Computed values

Ag_Cu (site 3 of 3) in Cu5Si2S7 [P1] (1-in-10 replacement) was studied in hybrid DFT (HSE06), where its density of electronic states g(E) within roughly 0.4 eV on either side of the Fermi level equals 0.335 states/eV per atom.